Computed values

Compound	Symmetry	Functional	Photon energy at which the direct absorption coefficient reaches 1 μm⁻¹ [eV]	Computed absorption onset relative to the band gap [eV]	Photon energy at which the direct absorption coefficient reaches 10 μm⁻¹ [eV]	Direct optical absorption coefficient α at λ = 589 nm [per μm]	Ideal solar cell efficiency for a 0.5 μm thick absorber with direct absorption only [%]
O4Rb5Y	Pmmn, orthorhombic	r2SCAN+rVV10 shifted to the HSE06 gap	4.09	0.92	4.60	0.00	0.3